Simulation summary

r2SCAN+rVV10 gives the reaction MoO2Cl2 → MoO2Cl* + Cl* at a full inhibitor layer of butylphosphonic acid (bound by BuPO3H2 → PC4H10O3* + H*; 2.8 per nm²), less one molecule per cell, on wurtzite CoO(0001) with 5.7 bridging OH per nm² (a model of native cobalt oxide) (1.40 nm² surface unit cell) (remark: the inhibitors move aside, over an unknown barrier) a reacting Mo···O separation at the transition state of 2.72 Å, a reacting Cl···Co separation at the transition state of 2.20 Å and a reacting Mo···Cl separation at the transition state of 3.35 Å.

r2SCAN+rVV10 predicts that the reaction [CH3O]* + Mo(CO)6 → [CH3O]Mo(CO)5* + CO at a full inhibitor layer of trimethoxy(phenyl)silane (bound by SiPh(OMe)3 → SiC8H11O2* + CH3O*; 1.1 per nm²) on bare TiN(100) slab (1.78 nm² surface unit cell) (remark: an unconfirmed saddle) has a reacting Mo···O separation at the transition state of 2.70 Å and a reacting Mo···C separation at the transition state of 2.99 Å.

r2SCAN+rVV10 predicts that the reaction MoO2Cl2 → MoOCl2* + O* at a full inhibitor layer of aniline (bound by aniline → C6H6N* + ½ H2; 3.0 per nm²) on clean (111) facet of Rh (0.99 nm² surface unit cell) (remark: an unconfirmed saddle; r2SCAN+rVV10's magnetism here may be an artefact) has a reacting Mo···O separation at the transition state of 1.99 Å and a reacting O···Rh separation at the transition state of 2.29 Å.